Simulation summary

Within r2SCAN+rVV10, NpSe2Cl2 (C2/m, no. 12) is found to have a layer spacing in the crystal of 6.21 Å and a shortest contact between layers of 3.34 Å.

Within r2SCAN with HSE06 band edges, a gallium interstitial in Sc3GaO6 (R-3, no. 148) (remark: further charges may be stable) is found to have a transition level above valence band (+3/+1) of 3.77 eV and a transition level below conduction band (+3/+1) of 2.49 eV.